{"formula": "silica", "sg": "Cmc21, #36", "case": "N_O (site 2 of 5), site fraction 1/16", "xc": "TM", "remark": "doubtful: it includes the strain energy of another functional's geometry", "substitution energy [eV]": 5.05}
{"formula": "Zr3HfTi2Pd6", "sg": "Cmmm, #65", "xc": "MS-PBEl", "mean density of states in a window of roughly ±0.4 eV centred on E_F [states/eV per atom]": 0.919}
{"formula": "V2Sn2S3Se5", "case": "neutral S vacancy (site 2 of 3) in a sheet, 36-atom cell", "xc": "HSE06 hybrid DFT", "remark": "doubtful: the cells may be in different spin or electronic states, so their differences needn't come from the stated change", "theoretical ε(lowest unoccupied) − ε(highest occupied) [eV]": 0.873}
{"formula": "CaMg5Cu2(010) surface", "sg": "Immm, #71", "case": "4.1-Å-thick slab", "xc": "PET-MAD-S 1.6 (machine-learned potential)", "surface energy σ [J m⁻²]": 0.79}
{"formula": "Sn5S6Se4", "sg": "P-3m1", "case": "neutral S vacancy (site 1 of 3), 45-atom cell, from the pure elements", "xc": "rVV10", "defect formation energy [eV]": 1.16}
{"formula": "Mg2PdSn2", "case": "(101) surface slab, thickness ≈ 9 Å, indices referred to the ordered cell, Zn substituted for the outermost Mg", "xc": "r2SCAN meta-GGA", "mean density of states in a window of roughly ±0.2 eV centred on E_F [states/eV per atom]": 0.204}
{"formula": "ordered RbAlSe1.5S0.5", "sg": "P1, #1", "xc": "TASK", "theoretical VBM–CBM gap [eV]": 5.24}
{"formula": "CdGeO3 perovskite", "sg": "Pnma", "xc": "HSEsol+SOC", "theoretical VBM–CBM gap [eV]": 2.91}
{"formula": "MoVTe4", "sg": "Cm, #8", "xc": "rVV10", "atomic volume [Å³/atom]": 25.8}
{"formula": "BaNiGe", "sg": "Pnma, #62", "xc": "HSE06 hybrid DFT", "mean density of states in a window of roughly ±0.4 eV centred on E_F [states/eV per atom]": 0.418}
{"formula": "Mn3C2(0001) surface", "sg": "R-3c, #167", "case": "6.6-Å-thick slab", "xc": "DFT (PBEsol)", "magnetic moment [μ_B/atom]": 1.16}
{"formula": "IrNi5", "sg": "Cm, #8", "xc": "DFT (PBEsol)", "polycrystalline longitudinal elastic wave velocity v_l [km s⁻¹]": 5.569, "v_t (polycrystal) [km s⁻¹]": 2.800, "Debye temperature Θ_D from the average sound velocity [K]": 418.3}